DFT results

[r²SCAN] CeZnSn (space group P63/mmc): mean Bader charge (Ce) = 1.42 e, mean Bader charge (Zn) = -0.36 e, mean Bader charge (Sn) = -1.06 e
[r²SCAN] AuRhSc2 (space group P4/mmm, tetragonal): mean Bader charge (Sc) = 1.62 e, mean Bader charge (Rh) = -1.59 e, mean Bader charge (Au) = -1.65 e